Cu3MoO3 [C2/m], no spin by DFT (r2SCAN) -> ρ_calc 6.16 g/cm^3, cohesive energy 4.84 eV atom⁻¹, density of states at the Fermi level 0.142 per eV per atom
Ca3MnAsF5 [P63mc] by r2SCAN+U -> max. atomic moment 3.93 μ_B, saturation magnetic polarisation J_s 0.00 T, E(lowest non-FM order) − E(FM) -134 meV per magnetic atom
Y2HfSi [I4/mcm] by DFT (r2SCAN) -> magnetic moment 0.0 Bohr magnetons per atom
Pt2CrTiO6 [C2/m] by r2SCAN+U (remark: the magnetic order is undecided) -> max. atomic moment 2.41 μ_B, saturation magnetic polarisation J_s 0.32 T, unsigned degree of spin polarisation at E_F 38 %, E(lowest non-FM order) − E(FM) 0.0 meV per magnetic atom
Rb3Cu2Cl9 [C2/c] by hybrid DFT (HSE06) -> V/N 29 Å³ per atom
Ti8VCo [P4/m] by DFT (r2SCAN) -> magnetic moment 0.0 Bohr magnetons per atom
TiTa2Co9 [P63/mmc], nonmagnetic calculation by DFT (r2SCAN) -> ρ_calc 11.31 g/cm^3, cohesive energy 5.30 eV atom⁻¹, density of states at the Fermi level 0.746 per eV per atom
PbZr3O2 [Cmcm] by r2SCAN+rVV10 -> formation energy from the elements -2.0 eV atom⁻¹
NiGe4 [R-3m] by DFT (r2SCAN) -> ρ_calc 6.08 g/cm^3, formation energy with respect to competing phases 96 meV per atom, cohesive energy 4.04 eV atom⁻¹, density of states at the Fermi level 0.28 per eV per atom
Nb3As [P42/n] by DFT (r2SCAN) -> magnetic moment 0.0 Bohr magnetons per atom
Ba3MoTc2O9 [P63/mmc], double counting: following, bands: r2scan, kelvin: 600 by r2SCAN+DMFT at 600 K, paramagnetic -> computed paramagnetic-phase band gap from dynamical mean-field theory 0.0 eV, long-time μ_loc (DMFT) 1.34 μ_B, DMFT instantaneous local magnetic moment 2.06 μ_B
AgNbO2(O2) [Pc] by DFT (r2SCAN) -> ρ_calc 5.96 g/cm^3, formation energy with respect to competing phases 195 meV per atom, cohesive energy 5.00 eV atom⁻¹
VMnSi [P-62m] by DFT (r2SCAN) -> formation energy from the elements -0.4 eV atom⁻¹
K4BN2Cl [P321] by DFT (r2SCAN) -> V/N 25 Å³ per atom
epsilon-Bi2O3, nonmagnetic calculation by r2SCAN+rVV10 -> ρ_calc 8.94 g/cm^3, cohesive energy 4.06 eV atom⁻¹; vs lab value: Bi2O3 (P21/c): cohesive energy 1735.6 kJ/mol (298.15 K, enthalpy of atomisation at 298 K); Bi2O3 (α, P21/c): density 9.2 g/cm³ (directly measured density)
Ni3SnTe4 [R-3m] by r2SCAN+rVV10 -> formation energy from the elements -0.1 eV atom⁻¹
CdSnAs2 [Pna21] by r2SCAN+rVV10 -> V/N 28 Å³ per atom
P2S5 [Fdd2] by r2SCAN+rVV10 -> modulus of elasticity in shear 12 GPa, Young's modulus 30 GPa
BaAgCuTiSe4(001) slab [I-4] by DFT (r2SCAN) (remark: perhaps lowered by a distortion) -> surface formation energy 0.4 J/m²
Ga2RuOS2 [Cm] by r2SCAN+rVV10 -> V/N 17 Å³ per atom
In2RuO5 [P-1] by DFT (r2SCAN) -> max. atomic moment 1.10 μ_B, saturation magnetic polarisation J_s 0.00 T, E(lowest non-FM order) − E(FM) -7 meV per magnetic atom
RhSe2 [Pnnm] by r2SCAN+rVV10 -> computed bandgap energy 0.0 eV; vs lab value: RhSe2 (phase not stated): optical gap 0.6 eV (300 K, direct)
Zr12MnAu3 [Fm-3] by DFT-PBEsol -> modulus of elasticity in shear 44 GPa, Young's modulus 118 GPa
Mn3SiB [Pm-3m] by DFT (r2SCAN) -> max. atomic moment 3.00 μ_B, saturation magnetic polarisation J_s 1.75 T, unsigned degree of spin polarisation at E_F 13 %, E(lowest non-FM order) − E(FM) 52 meV per magnetic atom